First-principles data

Mo(110), with half a layer of O in threefold hollows (2×1), then modified (added Cl: 3.6 per nm²), recoil ejection of Cl from the surface, kick along the outward normal to the Cl atom, which has 3 Cl-Mo bonds to the surface and is outermost, 1.12 nm² cell at 0 K, one trajectory after a recoil of 4.289 eV by r2SCAN molecular dynamics => force pulling the Cl back (at 10.69 fs) 2.12 eV/Å, force pulling the Cl back (at 23.83 fs) 2.06 eV/Å, force pulling the Cl back (at 40.06 fs) 1.48 eV/Å, force pulling the Cl back (at 58.06 fs) 0.89 eV/Å, force pulling the Cl back (at 82.06 fs) 0.37 eV/Å